First-principles data

Crystal  Symmetry  Case  Method  Remark  Result  experiment
SnGe2S3  Cm  -  r2SCAN  -  effective mass of electrons 0.54 m₀  -
zinc-blende SiGe  F-43m  -  PBE  -  B_0 75 GPa  -
AuLaCaSi3  Amm2  -1.5% isotropic strain within the (001) plane  CHGNet 0.3.0 (machine-learned potential)  -  mean atomic volume 22 A^3/atom  -
PtZnF6  R-3m  -  SevenNet-0 (machine-learned potential)  -  ΔE_f -1.5 eV atom⁻¹  -
Ir3Ru4  P3m1  at p = 6 GPa  WC  -  electronic DOS in a window of about ±0.4 eV centered on the Fermi energy 0.852 states/eV per atom  -
AlGaIn2N4  Pm  -  rSCAN  -  computed electronic band gap 1.1 eV  -
FeHgBa2S4  P4/mmm  +1% isotropic strain within the (110) plane  r2SCAN  doubtful: it includes the strain energy of another functional's geometry  energy difference ΔE with respect to the unstrained lattice -5.976 meV/atom  -
SnW3SSe7  P3m1  -2.4% isotropic strain within the (0001) plane  PBE+D3(BJ)  -  a-axis lattice constant 3.223 Å; c 26.99 Å; density 8.584 g/cm^3; mean nearest-neighbor separation 2.630 Å; shortest Sn–neighbor distance in the first coordination shell 3.013 Å; maximum first-shell bond length around tin 3.029 Å  -
2H-SiC  P63mc  started as wurtzite  PBE  -  computed min. direct gap 3.954 eV  SiC (3C, F-43m): smallest direct gap 5.8 eV (X5v-X1c critical point transition, assigned with band calculation, reflectivity)
ZnCdMg2O4  P3m1  +2% (11-20) biaxial strain, out-of-plane dimension fixed  PBEsol  -  lowest zone-center optical phonon frequency (negative if imaginary) 56.54 1/cm  -
TiMoSeTe3  P3m1  -4.5% uniaxial strain along [11-20]  rev-vdW-DF2  -  electronic DOS in a window of about ±0.2 eV centered on the Fermi energy 0.335 states/eV per atom; energy difference ΔE with respect to the unstrained lattice 8.228 meV/atom; applied uniaxial stress (σ > 0 for tension) -2.789 GPa  -
NbTi2TaO8  Pmmm  -  PBEsol  -  computed electronic band gap 0.0 eV  -